ruthenium monoaluminide (Pm-3m, No. 221), Ni randomly substituted for Ru, 24% of Ru sites, equivalent to 11.8 per 100 total lattice sites by GGA-PBEsol -> smallest nearest-neighbour separation between nickel atoms 2.89 Å, shortest Ni–Ru distance 2.87 Å, shortest Ni–Al distance 2.51 Å, smallest nearest-neighbour separation between ruthenium atoms 2.93 Å, shortest Ru–Al distance 2.47 Å, smallest nearest-neighbour separation between aluminum atoms 2.91 Å